{"formula": "N2OTaY", "sg": "Pmc21", "case": "(110) face, 6.3 Å thick film", "xc": "TASK", "electron affinity [eV]": 3.0}
{"formula": "HfO6TaV", "sg": "P42nm", "case": "(100) face, 7.1 Å thick film", "xc": "DFT (r2SCAN)", "electron affinity [eV]": 4.9}
{"formula": "Al2CaO4", "sg": "P21/m", "case": "(010) face, 9.4 Å thick film", "xc": "DFT (r2SCAN)", "electron affinity [eV]": 1.0}
{"formula": "Hg3Te5Zn2", "sg": "C2", "case": "(100) face, 15.0 Å thick film", "xc": "hybrid DFT (HSE06)", "electron affinity [eV]": 4.2}
{"formula": "PrTe2Tl", "sg": "R-3m", "case": "(11-20) face, 4.5 Å thick film", "xc": "DFT (r2SCAN)", "electron affinity [eV]": 4.5}
{"formula": "InAl2P2Sb", "sg": "P3m1", "case": "(11-20) surface, 6.1 Å film", "xc": "r²SCAN+SOC", "electron affinity [eV]": 4.8}
{"formula": "SSiTe", "sg": "P21/c", "case": "sheet, 1L", "xc": "DFT (LDA)", "electron affinity [eV]": 3.8}
{"formula": "Br3NaSn", "sg": "Cmc21", "case": "sheet, 1L", "xc": "DFT (LDA)", "electron affinity [eV]": 4.4}
{"formula": "BiLiSr", "sg": "P4/nmm", "case": "(100) face, 9.6 Å thick film", "xc": "MVS", "electron affinity [eV]": 2.2}
{"formula": "Hf3S5Se5Ti2", "sg": "Cm", "case": "sheet, 1L", "xc": "rVV10", "electron affinity [eV]": 5.5}
{"formula": "Sr2UCu2S5", "sg": "C2/m", "case": "(010) surface, 7.8 Å film", "xc": "hybrid DFT (HSE06)", "electron affinity [eV]": 3.7}
{"formula": "AlAsInP", "sg": "Cm", "case": "(010) face, 8.2 Å thick film", "xc": "WC", "electron affinity [eV]": 4.0}
{"formula": "BaO2Zn", "sg": "Pna21", "case": "(100) face, 12.6 Å thick film", "xc": "DFT-PBEsol", "electron affinity [eV]": 1.1}
{"formula": "AlAs5Ga4", "sg": "Cm", "case": "(010) face, 6.0 Å thick film", "xc": "HSE06@PBE", "electron affinity [eV]": 4.6}
{"formula": "Re2STe3", "sg": "P-1", "case": "sheet, N = 2 layers", "xc": "vdW-DF", "electron affinity [eV]": 4.0}
{"formula": "GeN2OTi", "sg": "Cc", "case": "(010) face, 12.0 Å thick film", "xc": "DFT (r2SCAN)", "electron affinity [eV]": 3.2}
{"formula": "Bi2S2Se", "sg": "R-3m", "case": "sheet, N = 2 layers", "xc": "DFT (LDA)", "electron affinity [eV]": 5.5}
{"formula": "Hg2As3Br", "sg": "C2/c", "case": "(100) surface, 8.0 Å film", "xc": "HISS", "electron affinity [eV]": 3.5}
{"formula": "Mo2SSeTe2", "case": "sheet", "xc": "HSE12", "remark": "doubtful", "electron affinity [eV]": 3.8}
{"formula": "Li2SnF6", "sg": "P42/mnm", "case": "(001) surface, 4.6 Å film", "xc": "DFT-PBEsol", "electron affinity [eV]": 3.1}
{"formula": "PbTe4Y2", "sg": "C2/m", "case": "(001) face, 6.8 Å thick film", "xc": "DFT (r2SCAN)", "electron affinity [eV]": 5.2}
{"formula": "InS", "sg": "R-3m", "case": "sheet, N = 4 layers", "xc": "DFT (LDA)", "electron affinity [eV]": 5.2}
{"formula": "Cu2MoSe4", "case": "sheet", "xc": "hybrid DFT (HSE06)", "electron affinity [eV]": 4.2}
{"formula": "Te2As2S", "case": "sheet", "xc": "DFT-PBEsol", "electron affinity [eV]": 5.1}
{"formula": "GeInO3", "sg": "P-31m", "case": "(10-10) face, 13.9 Å thick film", "xc": "DFT-PBEsol", "electron affinity [eV]": 4.4}
{"formula": "MgSe4TeZn4", "sg": "Imm2", "case": "(010) face, 6.1 Å thick film", "xc": "HSE12", "electron affinity [eV]": 3.2}
{"formula": "BrHSTl2", "sg": "P21/m", "case": "(100) face, 6.0 Å thick film", "xc": "DFT (r2SCAN)", "electron affinity [eV]": 2.5}
{"formula": "Ge2Si", "sg": "P21", "case": "(001) face, 11.7 Å thick hydrogen-passivated film", "xc": "hybrid DFT (HSE06)", "electron affinity [eV]": 3.4}
{"formula": "As4B2GaIn", "sg": "P1", "case": "(010) face, 3.7 Å thick film", "xc": "DFT (r2SCAN)", "electron affinity [eV]": 3.9}
{"formula": "CsRbOsO4", "sg": "I-4", "case": "(100) surface, 16.6 Å film", "xc": "mBEEF", "electron affinity [eV]": 3.4}
{"formula": "AcMgO6Re", "sg": "P312", "case": "(11-20) face, 5.2 Å thick film", "xc": "hybrid DFT (HSE06)", "electron affinity [eV]": 4.3}
{"formula": "InAlO3", "sg": "R3c", "case": "(11-20) surface, 7.7 Å film", "xc": "r²SCAN+D3(BJ)-ATM", "electron affinity [eV]": 4.3}